1. ordered TiIn₀.₈Al₀.₂ in P4/mmm: MACE-MPA-0 (machine-learned potential) formation energy -0.21 eV/atom